We ran DFT-r2SCAN on the neutral v<sub>Pt</sub> defect (site 1 of 4) in Fe-Pt-Cu compound FePt<sub>9</sub>Cu<sub>2</sub> (space group P4/mmm) (48 atoms per supercell, pure elements as reference) (remark: not the ground state) and found that its formation energy E<sub>f</sub> is 1.26 eV.
We ran DFT-PBEsol on the (101) surface of Zr-Cu-Ga compound Zr<sub>4</sub>CuGa (space group P4/mcc) (8.1 Å thick) and found that its calculated E<sub>g</sub> is 0.00 eV.
When Rb4BeP2 (space group R-3m) is calculated with DFT-PBEsol, the electron effective mass m* is 0.29 m_e.
We ran optPBE-vdW on As substituting for Sn (10-fold site) in Pd2AgSn4 (space group R-3m) (1 in 16) (remark: doubtful: it includes the strain energy of another functional's geometry) and found that its substitution energy E<sub>sub</sub> is 0.32 eV.
When the (010) surface of Sr<sub>3</sub>RuC<sub>4</sub> (strontium ruthenium carbide) (space group C2/m) (9.4 Å thick) is calculated with DFT-HSE06 (remark: doubtful: it includes the strain energy of another functional's geometry), the E<sub>surf</sub> is 1.14 J m-2.
When the Ir<sub>Ta</sub> defect in B-tantala (25% Ir substitution) is calculated with mBEEF, the net spin magnetization integrated over the cell is 1.998 Bohr magnetons and the maximum local spin moment is 1.055 Bohr magnetons.
We ran MS2 on CaYSe<sub>2</sub> (calcium yttrium selenide) (space group P4/mmm) and found that its DOS within ~0.4 eV of E<sub>F</sub> is 0.306 states/eV per atom.
We ran WC on As1 Ga5 P2 Sb2 (space group Imm2) (remark: doubtful: it includes the strain energy of another functional's geometry) and found that its enthalpy of formation is -0.22 eV atom⁻¹.
We ran DFT (LDA) on Cd2 Hg1 S1 Se2 (space group P3m1) and found that its atomic volume is 26.7 Å³/atom.
We ran DFT-r2SCAN on the Sc-Hf-Al compound Sc<sub>4</sub>HfAl<sub>2</sub> (space group R-3m) and found that its atomic volume is 21.4 Å³/atom.
We ran DFT-PBEsol on the Zn<sub>Ga</sub> defect (site 4 of 6) in As1 Ga6 N3 P2 (space group Pm) (1/12 substitution) and found that its substitution energy E<sub>sub</sub> is 0.41 eV.
When the Co-Pt-Cu compound CoPtCu (space group P4mm) is calculated with DFT-r2SCAN, the atomic volume is 12.7 Å³/atom.